Crystal	Space group	Method	Computed least direct gap [eV]
tetragonal K$_2$ZnSiTe$_4$	I-4	HSE06 hybrid DFT	2.57
NaZnPSe4	I-4	HSE06 hybrid DFT	3.11
monoclinic ScZr$_3$N$_5$	Cm	HSE06 hybrid DFT	2.73
orthorhombic CsKV$_2$Cl$_6$	Pmmn	r²SCAN+rVV10	2.62